Computed values

[DFT-r2SCAN] tetragonal Ti2Pt2GeSi (space group P-4m2, #115), neutral Ti vacancy (VTi) (site 1 of 2), 48-atom supercell at -0.75% (001) epitaxial strain (remark: doubtful): total spin magnetic moment of the cell = 2 μB
[DFT-HSE06] triclinic InGa3TeSe3 (space group P1, #1), Ge substituting for Ga (GeGa) (site 5 of 6), substituted fraction x = 1/12 (remark: doubtful): total spin magnetic moment of the cell = 0.028 μB, largest on-site spin moment = 0.001 μB